{"compound": "Pt3Ni(110) surface", "space_group": "Pmmm, orthorhombic", "system": "t_film = 6.6 Å", "method": "DFT (LDA)", "magnetization M [μ_B/atom]": 0.4}
{"compound": "Sr2CdAl7", "space_group": "P-4m2, tetragonal", "method": "DFT-r2SCAN", "density of states N(E) averaged over approximately E_F ± 0.4 eV [states/eV per atom]": 0.215}
{"compound": "In3Ga4AlAs8", "space_group": "Pm, monoclinic", "method": "M06-HF", "computed VBM–CBM gap [eV]": 5.4}
{"compound": "HfNb2P", "space_group": "Cmcm", "system": "(010) surface, 9.8 Å film", "method": "DFT-r2SCAN", "density of states N(E) averaged over approximately E_F ± 0.2 eV [states/eV per atom]": 0.783}